DFT results

Formula  Case  Method  Remark  Result
one cobalt atom on an unsupported 1T-phase HfSe₂ monolayer with one selenium vacancy on the upper side  landing site when arriving from above  r2SCAN+rVV10  this method missed its lab check  out-of-plane position relative to the sheet center plane 1.76 angstrom
Si(100)-(2×1):H (one H on each dimer atom) with 3.4 H per nm² replaced by F  reaction H(surface) + HF(g) → F(surface) + H2(g), 1.18 nm² supercell  RPBE//r2SCAN+rVV10  r2SCAN+rVV10 missed its lab check on metals  integral reaction energy at this coverage, averaged from zero coverage -0.84 eV; avg. reaction energy, initial coverage 1.7 nm⁻², final coverage as stated -0.83 eV
Ga₂O₃ in the amorphous state  Ga atom (neighbours O at 1.79, 1.85, 1.94 and 2.07 Å; nearest metal Ga at 3.01 Å; 2.43 Å from the defect) at an O vacancy (charge +2; the missing O was bonded to 3 Ga; nearest metals Ga at 2.4 Å, Ga at 2.5 Å, Ga at 2.6 Å, Ga at 3.5 Å and Ga at 3.5 Å)  r²SCAN  such values missed their lab check; a learned potential made the glass; includes a lasting rearrangement of the glass  C_Q(⁷¹Ga) 53.5 MHz; asymmetry parameter η of the electric field gradient tensor 0.61
dissociation of adsorbed MoOCl₄ into adsorbed MoOCl₃ and Cl on O-covered, Si-terminated tetragonal MoSi₂(112) (12.1 O nm⁻²)  supercell area of 1.24 nm²  optB88-vdW//rev-vdW-DF2  this method puts whole depositions too far uphill; the surface itself rearranges; an adsorbed state may be short-lived; it may split as it lands; the layer has a lower arrangement that the search missed; may include a further rebuilding of the surface; the products may have a lower form, or attract  ΔE of reaction with adsorbates at infinite separation 0.45 eV